DFT results

Q: What does DFT-PBEsol give for Ta2Nb4C3N3 [P3m1, trigonal]?
A: The E_form is -0.95 eV per atom.

Task: estimate the DFT-r2SCAN result for ZrGe2O6 [P-31m] (+4.5% shear strain between [11-20] and [0001]).
Answer: elastic strain energy 10.01 meV atom⁻¹ and tangential stress 6.847 GPa

Q: What does DFT-PBEsol give for BeHg3S2Te2 [R3m, rhombohedral] (lattice parameters set to BeCd3S2Te2 values) (remark: without LO-TO splitting)?
A: The top zone-centre optical mode is 583 cm-1.

Task: estimate the DFT-PBEsol result for ordered Sc0.2In0.8N [I-4m2, tetragonal].
Answer: volume per atom 15.2 Å³/atom